DFT results

ordered AlP0.5As0.5 in Pmn21, (100) facet, film thickness 3.9 Å; DFT (PBEsol); E_surf 0.71 J/m²
Zr2CoGa in P21/m, (010) facet, film thickness 5.6 Å; r2SCAN meta-GGA; E_surf 1.95 J/m²
YbAg2Si2 in I4/mmm, (100) surface, 6.2 Å film; DFT (PBEsol); E_surf 1.38 J/m²
Sr2IrN2 in I4/mmm, (001) surface, 6.2 Å film; PET-MAD-S 1.6 (machine-learned potential); E_surf 0.68 J/m²
YZr4Ru5 in P4/mmm, (101) facet, film thickness 9.6 Å; DFT-LDA (remark: doubtful: it includes the strain energy of another functional's geometry); E_surf 2.83 J/m²
LaCO in C2/m, (010) facet, film thickness 4.0 Å; optB88-vdW; E_surf 0.98 J/m²
Mg4La2PtCu in Amm2, (010) facet, film thickness 10.8 Å; r2SCAN meta-GGA; E_surf 1.02 J/m²
CaMgIn in P4/nmm, (100) facet, film thickness 13.4 Å; r2SCAN meta-GGA; E_surf 0.79 J/m²
CsCrTe2 in R-3m, (11-20) facet, film thickness 8.3 Å; SevenNet-0 (machine-learned potential); E_surf 0.25 J/m²
La3IrAu in Cmcm, (110) facet, film thickness 11.9 Å; r2SCAN+SOC (remark: doubtful: it includes the strain energy of another functional's geometry); E_surf 0.94 J/m²
V4InC2As in P-6m2, (11-20) facet, film thickness 4.5 Å; HSE06 hybrid DFT (remark: doubtful: it includes the strain energy of another functional's geometry); E_surf 2.19 J/m²
RhAl6Ge2 in P-62m, (10-10) facet, film thickness 5.8 Å; r2SCAN+SOC; E_surf 0.77 J/m²